According to MS0, YSc2InN4 (space group P4mm) (biaxial ε∥ = +1.5%, (001) plane) has an energy difference ΔE with respect to the unstrained lattice of 3.699 meV per atom and a mean in-plane normal stress in the tension-positive convention of 4.835 GPa.